Simulation summary

Q: What does TASK give for AgScSe₂ (silver scandium selenide) (space group #164)?
A: The computed smallest vertical gap minus fundamental gap at the TASK level is 0.49 eV.

Task: estimate the r2SCAN meta-GGA result for a (011)-oriented surface of Ba₄GaO (barium gallium oxide) (space group #63).
Answer: surface energy 0.2 J m-2

Q: What does r2SCAN meta-GGA give for a (101)-oriented surface of MnCoAl₂ intermetallic (space group #139)?
A: The surface energy is 1.9 J m-2.

Q: What does r2SCAN meta-GGA give for SrIr2GaSi (space group P4/nmm)?
A: The shear modulus G is 62 GPa and the Young's modulus E is 163 GPa.

Task: estimate the HSE06, of the electrons alone, at long wavelengths result for α-TeO₂.
Answer: Δn 0.119 and n 2.131
As measured, it has a size of the birefringence of 0.16 (paratellurite, single crystal, at 589 nm) and a refractive index of 2.26 (at 633 nm).

Q: What does r2SCAN meta-GGA give for ZrNbN₂ (zirconium niobium nitride) (space group #166)?
A: The Ep,mid/Ep,max of the three principal plasma energies is 1, the α_sol (flat surface) is 17 %, the daylight transmittance at a film thickness of 10 nm is 37 %, the localized surface plasmon resonance quality factor −ε1/ε2 at 633 nm is 2.47, the optical reflectance for 633 nm light is 86 % and the reflectance difference between polarizations at 633 nm is 5 points.

Q: What does r²SCAN+rVV10 give for Li₂TeCl₆ (space group #162)?
A: The atomic volume is 22 Å^3/atom.

Q: What does r2SCAN meta-GGA give for Pt₅Ge (platinum germanide) (space group #12)?
A: The atomic volume is 15 Å^3/atom.

Q: What does r2SCAN meta-GGA give for Rb₂W₂O₇ (rubidium tungsten oxide) (space group #14)?
A: The theoretical density is 6.34 g/cm³, the signed distance to the hull of all other phases (positive above) is -19 meV atom⁻¹ and the atomisation energy per atom is 5.78 eV atom⁻¹.

Task: estimate the r2SCAN meta-GGA result for CaGeN (space group #12).
Answer: formation energy per atom -0.5 eV atom⁻¹

Task: estimate the r2SCAN meta-GGA result for Hf₃ZrN (hafnium zirconium nitride) (space group #8).
Answer: atomic volume 19 Å^3/atom

Task: estimate the r2SCAN meta-GGA result for a (001)-oriented surface of ZrOTe (space group #129).
Answer: ionisation energy 5.5 eV

Task: estimate the r²SCAN+rVV10 result for Sc₅Ga₂Sb (scandium gallium antimonide) (space group #140).
Answer: magnetization M 0.3 μB per atom

Q: What does r²SCANh give for Ca₃ZnO₄ (calcium zinc oxide) (space group #123)?
A: The high-frequency dielectric constant is 3.72, the lowest optical phonon frequency at Γ is -172 cm^-1 and the frequency of the highest optical mode at the Γ point (LO–TO splitting included) is 677 cm^-1.

Task: estimate the r2SCAN meta-GGA result for Pd₄Ge (palladium germanide) (space group #2).
Answer: computed energy gap 0.0 eV

Q: What does r2SCAN meta-GGA give for Chevrel-phase NaMo₆Se₈?
A: The shear modulus G is 15 GPa and the Young's modulus E is 41 GPa.